Simulation summary

According to DFT (PBEsol), Cu3Pt (space group Pm-3m) has a mean density of states in a window of roughly ±0.4 eV centred on E_F of 0.402 states/eV per atom.
At the DFT (PBEsol) level, the (001) surface plane of MoFeP (space group Pnma, No. 62) (13.3 Å film) (remark: doubtful) shows a mean density of states in a window of roughly ±0.2 eV centred on E_F of 1.015 states/eV per atom.
At the rev-vdW-DF2 level, the neutral gallium vacancy in GaAl2BN4 (space group Pm, No. 6) (32-atom cell, from the pure elements) shows a defect formation enthalpy ΔH_f of 6.32 eV.
At the r2SCAN+D3(BJ) level, ordered Hf0.5Zr0.5Se1.5Te0.5 (space group P3m1, No. 156) shows a lattice constant a of 3.814 angstrom and a unit-cell edge length c of 12.68 angstrom.